{"compound": "monoclinic HfO2", "space_group": "No. 14", "system": "nearest-neighbor In_Hf–Si_Hf pair, charge 0, spin 1/2, about C1 symmetry, nucleus: Hf with 7 O at 2.03 to 2.25 Å, 2.22 Å from the atom with the most spin", "method": "HSE06", "remark": "a lower, rearranged state exists; the isotropic part lacks core polarization", "¹⁷⁷Hf Fermi contact hyperfine interaction [MHz]": -21.9, "¹⁷⁷Hf anisotropic hyperfine parameter b (A∥ = a + 2b) [MHz]": 0.68}